First-principles data

Formula  System  Theory  Remark  Result
SnO2:Nb (P42/mnm, 6.25% of the Sn sublattice, [Nb] = 1.7×10²¹ cm⁻³)  non-SOC calculation, ordered array of neutral impurities, host at its undoped r2SCAN lattice constants  LAK on r2SCAN geometries  the same calculation in HSE06 missed its lab check; dopant states pin the Fermi level, so the carrier count is an estimate  optical effective mass for E ∥ c (pure host, rigid bands, equal electron count) 0.250 m_e; optical effective mass perpendicular to the c axis (undoped host, rigid bands, same electron concentration) 0.301 m_e
Si-substituted InGaZnO4 (R3m, 25% of the Ga sublattice, 3.1×10²¹ cm⁻³)  periodically doped crystal, Ga and Zn segregated by layer, neutral dopants, cell held at the pristine r2SCAN size and shape, no spin-orbit interaction  LAK on r2SCAN geometries  the same calculation in HSE06 missed its lab check  optical effective mass for E ∥ c (pure host, rigid bands, equal electron count) 0.960 m_e; optical effective mass perpendicular to the c axis (undoped host, rigid bands, same electron concentration) 0.555 m_e
Si3Ge:In (P-4m2, [In] = 7.5×10²⁰ cm⁻³, 6.25% of Ge sites)  ordered alloy, neutral dopants in a periodic supercell, undoped r2SCAN lattice parameters, without SOC  LAK on r2SCAN geometries  the same calculation in HSE06 missed its lab check  optical mass for E ∥ c in the rigid-band model of the undoped crystal at matched hole density 0.359 m_e; optical effective mass perpendicular to the c axis of the undoped host in the rigid-band approximation at the same hole concentration 0.358 m_e
4H-SiC (P63mc) with N on 6.25% of the C sites (3.0×10²¹ cm⁻³)  periodic array of neutral dopants, site beside 4 Si (quasi-cubic), at the undoped r2SCAN lattice, site symmetry 3m, no spin-orbit coupling  r2SCAN  the same calculation in HSE06 missed its lab check; another form is close in energy, and other methods may prefer it  optical effective mass for E ∥ c (pure host, rigid bands, equal electron count) 1.37 m_e; optical effective mass perpendicular to the c axis (undoped host, rigid bands, same electron concentration) 0.388 m_e
Ge-substituted InGaZnO4 (R3m, 11.1% of the Zn sublattice, 1.4×10²¹ cm⁻³)  periodically doped crystal, Ga and Zn segregated by layer, neutral dopants, cell held at the pristine r2SCAN size and shape, no spin-orbit interaction  r2SCAN  the same calculation in HSE06 missed its lab check  optical effective mass for E ∥ c (pure host, rigid bands, equal electron count) 1.01 m_e; optical effective mass perpendicular to the c axis (undoped host, rigid bands, same electron concentration) 0.540 m_e
GaN (P63mc) with Sn on 2.78% of the Ga sites (1.2×10²¹ cm⁻³)  periodic array of neutral dopants, at the undoped r2SCAN lattice, no spin-orbit coupling  HSE06 on r2SCAN geometries  this method missed its lab check  optical effective mass for E ∥ c (pure host, rigid bands, equal electron count) 0.413 m_e; optical effective mass perpendicular to the c axis (undoped host, rigid bands, same electron concentration) 0.465 m_e
P-4m2 phase of Si3Ge in which antimony substitutes for 4.17% of the silicon atoms (1.5×10²¹ dopants per cm³)  ordered alloy, periodic array of neutral dopants, site beside 2 Si and 2 Ge, at the undoped r2SCAN lattice, site symmetry mm2, no spin-orbit coupling  LAK on r2SCAN geometries  the same calculation in HSE06 missed its lab check; another form is close in energy, and other methods may prefer it  optical effective mass for E ∥ c (pure host, rigid bands, equal electron count) 0.508 m_e; optical effective mass perpendicular to the c axis (undoped host, rigid bands, same electron concentration) 0.457 m_e
2H-MoSe2 (P63/mmc) with As on 1.56% of the Se sites (5.0×10²⁰ cm⁻³)  bulk layered crystal, periodic array of neutral dopants, at the undoped r2SCAN+rVV10 lattice, no spin-orbit coupling  r2SCAN on r2SCAN+rVV10 geometries  the same calculation in HSE06 missed its lab check  optical mass for E ∥ c in the rigid-band model of the undoped crystal at matched hole density 1.41 m_e; optical effective mass perpendicular to the c axis of the undoped host in the rigid-band approximation at the same hole concentration 0.870 m_e
Al-doped 4H-SiC (P6₃mc, 3.0×10²¹ cm⁻³, 6.25% of Si sites substituted)  neutral dopants periodically arranged on hexagonal sites (4 C neighbors, symmetry 3m), undoped lattice constants from r2SCAN, SOC omitted  r2SCAN  the same calculation in HSE06 missed its lab check; another form is close in energy, and other methods may prefer it  optical mass for E ∥ c in the rigid-band model of the undoped crystal at matched hole density 1.08 m_e; optical effective mass perpendicular to the c axis of the undoped host in the rigid-band approximation at the same hole concentration 1.16 m_e
GaN (space group P6_3mc) doped with 6.1×10²⁰ cm⁻³ of Si replacing 1.39% of the Ga atoms  non-SOC calculation, ordered array of neutral impurities, host at its undoped r2SCAN lattice constants  TASK on r2SCAN geometries  the same calculation in HSE06 missed its lab check  optical effective mass for E ∥ c (pure host, rigid bands, equal electron count) 0.333 m_e; optical effective mass perpendicular to the c axis (undoped host, rigid bands, same electron concentration) 0.379 m_e
Si3Ge:Ga (P-4m2, [Ga] = 2.5×10²⁰ cm⁻³, 2.08% of Ge sites)  ordered alloy, neutral dopants in a periodic supercell, undoped r2SCAN lattice parameters, without SOC  r2SCAN  the same calculation in HSE06 missed its lab check  optical mass for E ∥ c in the rigid-band model of the undoped crystal at matched hole density 0.314 m_e; optical effective mass perpendicular to the c axis of the undoped host in the rigid-band approximation at the same hole concentration 0.319 m_e
Ce-substituted InGaZnO4 (R3m, 11.1% of the Ga sublattice, 1.4×10²¹ cm⁻³)  periodically doped crystal, Ga and Zn segregated by layer, neutral dopants, cell held at the pristine r2SCAN size and shape, no spin-orbit interaction  TASK on r2SCAN geometries  the same calculation in HSE06 missed its lab check; dopant states pin the Fermi level, so the carrier count is an estimate  optical effective mass for E ∥ c (pure host, rigid bands, equal electron count) 0.340 m_e; optical effective mass perpendicular to the c axis (undoped host, rigid bands, same electron concentration) 0.337 m_e
2H-phase WS2 (P63/mmc) with 2% V-for-W substitution (dopant concentration 3.7×10²⁰ cm⁻³)  neutral dopants periodically arranged in the layered bulk, cell fixed to the undoped r2SCAN+rVV10 one, spin-orbit interaction omitted  LAK on r2SCAN+rVV10 geometries  the same calculation in HSE06 missed its lab check  optical mass for E ∥ c in the rigid-band model of the undoped crystal at matched hole density 0.753 m_e; optical effective mass perpendicular to the c axis of the undoped host in the rigid-band approximation at the same hole concentration 0.665 m_e
rhenium-doped 2H-MoSe2 (P63/mmc) at a doping level of 5.0×10²⁰ atoms/cm³ (3.12% Mo-site substitution)  neutral dopants periodically arranged in the layered bulk, cell fixed to the undoped r2SCAN+rVV10 one, spin-orbit interaction omitted  r2SCAN on r2SCAN+rVV10 geometries  the same calculation in HSE06 missed its lab check  optical effective mass for E ∥ c (pure host, rigid bands, equal electron count) 0.609 m_e; optical effective mass perpendicular to the c axis (undoped host, rigid bands, same electron concentration) 0.703 m_e
InGaZnO4 (R3m) with Sn on 11.1% of the In sites (1.4×10²¹ cm⁻³)  crystal with Ga and Zn in separate layers, periodic array of neutral dopants, at the undoped r2SCAN lattice, no spin-orbit coupling  HSE06 on r2SCAN geometries  this method missed its lab check  optical effective mass for E ∥ c (pure host, rigid bands, equal electron count) 0.534 m_e; optical effective mass perpendicular to the c axis (undoped host, rigid bands, same electron concentration) 0.424 m_e
2H-WS2 (P63/mmc) with P on 2.08% of the S sites (7.7×10²⁰ cm⁻³)  bulk layered crystal, periodic array of neutral dopants, at the undoped r2SCAN+rVV10 lattice, no spin-orbit coupling  r2SCAN on r2SCAN+rVV10 geometries  the same calculation in HSE06 missed its lab check  optical mass for E ∥ c in the rigid-band model of the undoped crystal at matched hole density 0.957 m_e; optical effective mass perpendicular to the c axis of the undoped host in the rigid-band approximation at the same hole concentration 0.728 m_e